Compound, Space group, System, Method, Remark, Result
copper (Cu), "Fm-3m, #225", "cleavage along a (111) plane doped with In at Cu sites, 4.52 In atoms/nm² (1 per 4 primitive surface cells), charge-neutral supercell, cleaved between atomic layers 2.06 Å apart", PBEsol on rescaled r²SCAN geometries, the same calculation in r2SCAN missed its lab check, "change in relaxed ideal work of fracture per In atom (energy at the new surface minus that in the bulk, negative if embrittling) -1.28 eV; change in relaxed work of separation ΔW_sep/W_sep,0 relative to the pure crystal -28.3 %"
"amorphous mixed oxide of indium, gallium and zinc in the atomic proportions 1:1:2", -, "O atom (neighbours Zn at 1.95 Å (which has 4 O), In at 2.16 Å (5 O), In at 2.17 Å (5 O); 3.26 Å from the defect) at an O vacancy holding one H (charge 0; as H on metal; the missing O was bonded to 1 In, 1 Ga and 2 Zn; nearest metals In at 2.0 Å, In at 2.0 Å, Zn at 2.1 Å, Ga at 2.6 Å and Zn at 3.3 Å)", DFT-r2SCAN, not checked against measurements; a learned potential made the glass; it may ionize in a larger cell; this form is never the stable one in HSE06, ¹⁷O isotropic hfcc -80.0 MHz; ¹⁷O HFC tensor principal value of least magnitude -72.0 MHz; intermediate-magnitude principal component of the oxygen-17 hyperfine interaction -72.0 MHz; ¹⁷O hyperfine principal value (largest in magnitude) -95.0 MHz
"amorphous Si46N32C26H28 (SiCN:H, [H] = 21 at.%)", -, "one H2 molecule, one simulation cell's bottleneck, Si11C5N6 ring, centered 1.87 Å from the closest atom of the pristine glass, closest contact H···H = 1.88 Å", PBE0-D3(BJ) on r²SCAN+rVV10 geometries, "not checked against measurements; the glass is a bond-switching model; for the intact gas, which may also react with the glass", "activation energy of permeability (peak of the lowest-barrier path across the glass, gas-phase reference) 0.13 eV; diffusion activation energy E_D (maximum along the most favourable pathway through the glass, measured from the most stable site) 0.32 eV"
amorphous Al2O3 on amorphous InGaZnO4, -, O atom (bonded to 3 Al at 1.76 to 1.89 Å; 2.7 Å from the defect's centre; 2.4 Å into the amorphous Al2O3 from the interface) at an O vacancy (charge +2; 2.0 Å into the amorphous Al2O3 from the interface) in a stack, HSE06 ΔSCF, atoms' shifts narrowly missed their lab check; one small model of the interface; includes a wider rearrangement of the stack, "ΔBE (O 1s, same atom, with defect minus without) 0.15 eV"
P21/c monoclinic phase of HfO2 with Sc dopants on 6.25% of cation sites and Nb co-dopants on 6.25%, -, "zero stress, one Hf28Sc2Nb2O64 special quasirandom structure (SQS)", DFT (LDA), not checked against measurements, smallest pseudocubic lattice constant 5.036 Å; b_pc (a_pc ≤ b_pc ≤ c_pc) 5.131 Å; longest pseudocubic axis 5.203 Å
gaseous tris(acetylacetonato)iridium (Ir(acac)3), -, "C atom (bonded to H and 2 C; one of 3 alike), isolated, in vacuum", RPBE ΔSCF on r²SCAN+rVV10 geometries, "its lab check passed, but lacked some of these elements", C 1s core-electron binding energy (CEBE) relative to vacuum after calibration to a single measured line 289.10 eV; C 1s BE shift from C with 4 bonded H neighbors in CH4 vapor -1.74 eV
a-Ta2O5 (4.7 OH/nm²), -, "reaction O-H* + MoOCl4 → O-MoCl4(OH)*, A = 1.27 nm² per cell", optB88-vdW//r²SCAN+rVV10, not checked against measurements; one patch of a glass that a learned potential made; the slab has a lower form, ΔE_r for forming the adsorbed products from the non-interacting reactants -0.92 eV
"SiBCN (amorphous, 8 at% H, model formula Si28B24N54C8H10)", -, "one Ne atom, most favorable site in one cell, center to nearest glass atom 3 Å before insertion, shortest contact after insertion 3.00 Å for Ne–H", rev-vdW-DF2 on r²SCAN+rVV10 geometries, not checked against measurements; the glass is a bond-switching model, "solution energy E_sol (gas-phase reference, negative = bound) -0.13 eV"
c-elemental silicon, -, "C at a substitutional site next to Zn at a substitutional site, charge 0, spin 1, about C3v symmetry, nucleus: Si with 4 Si at 2.35 to 2.37 Å, 3.86 Å from the atom with the most spin, mean of 6 alike", DD-PBE0 on HSE06 geometries, -, net unpaired spin inside the atomic Voronoi polyhedron 0.034 electrons
electron-impact ion-pair formation from gas-phase CoF3 giving CoF2⁺ and F⁻, -, -, CCSD(T)//ωB97X-D3(BJ), not checked against measurements, "E_th (thermochemical, 0 K) 10.94 eV"
cubic dysprosium(III) oxide, -, "W incorporated on the Dy sublattice, site 8a, first coordination shell 6 × O, average site–O distance 2.28 Å", DD-RSH-CAM, -, PL band width W(300 K) for hole capture by the +2 state 0.74 eV
"amorphous mixed oxide of indium, gallium and zinc in the atomic proportions 2:1:2", -, "In atom (neighbours O at 2.08, 2.11, 2.12 and 2.18 Å; H at 2.04 Å; nearest metal Zn at 2.97 Å; 2.04 Å from the defect) at interstitial H (charge 0; as H on metal; nearest metals Zn at 1.7 Å, In at 2.0 Å, Zn at 3.1 Å, In at 3.2 Å and Ga at 3.3 Å)", DFT-r2SCAN, a learned potential made the glass; the structure isn't a minimum in HSE06; this form is never the stable one in HSE06, site-projected s spin magnetisation (PAW sphere) -0.004 electrons; l = 1 projected spin population in the atom's PAW augmentation sphere 0.005 electrons; n_d↑ − n_d↓ in the atom's PAW sphere 0.015 electrons
wurtzite AlN with Sb on 25% of the cation sites, -, "stress-free, one quasi-random Al36Sb12N48 cell", DFT-HSE06, -, open-circuit longitudinal sound velocity along the c axis 8.20 km/s
alpha-quartz SiO2, P3221, "vacancy of O next to a vacancy of O, charge -1, spin 1/2, about C2 symmetry, nucleus: O with 2 Si at 1.62 Å, 6.03 Å from the atom with the most spin, mean of 2 alike", r²SCAN on HSE06 geometries, -, C_Q(¹⁷O) -5.31 MHz; net unpaired spin inside the atomic Voronoi polyhedron 0.002 electrons
Si3H8* + Br* → SiH3SiH2SiH2* + HBr* on Si-terminated tetragonal MoSi2(112), -, -, rev-vdW-DF2, this method missed its lab check, activation barrier with respect to the separately adsorbed reactants 1.25 eV
aqueous [Fe(NH2OH)3(H2O)3]³⁺, -, "octahedral, sextet, ligand bound by 3 O on N, protonated at amine N ×3; ligand, in any protonation state: hydroxylamine", ωB97M-V/SMD//B3LYP-D4 with 12 explicit outer waters, -, intrinsic atomic orbital charge summed over the explicit outer waters 0.63 e